Computed values

formula  space group  case  theory  remark  result
ScTaS4  P2/m  holes  r²SCAN + SOC  The undoped crystal's own electrons and holes change the coefficient by 10 μV/K or more up to 10¹⁸ per cm³ at 300 K, up to 10¹⁹ at 600 K and up to 10²⁰ at 900 K, and the second set's often at heavier doping and lower temperature too. Those values, of which some even have their sign reversed, hang on the gap, and on giving electrons and holes the same relaxation time. r2SCAN usually makes a gap too narrow. HSE06 gives these bands a gap of 0.70 eV  maximum PF/τ at 300 K 14 ×10¹⁰ W/(m K² s); maximum PF/τ at 600 K 34 ×10¹⁰ W/(m K² s); maximum PF/τ at 900 K 59 ×10¹⁰ W/(m K² s)
bismuth oxytelluride  I4/mmm  Bi 4f7/2 core level  hybrid DFT (HSE06)  -  electron binding energy with the valence band edge Ev taken as zero 157.12 eV
perovskite lutetium chromite  -  -  r²SCAN+U  -  V/N 10.6 Å³/atom
Bi2PdO4  P4/ncc  at 600 K  DFT (r2SCAN)  -  a-axis κph within one 100 nm crystallite 1.9 W m-1 K-1; κL ∥ b (within one 100 nm grain) 1.9 W m-1 K-1; lattice contribution to the thermal conductivity along c within one grain of size 100 nm 2.2 W m-1 K-1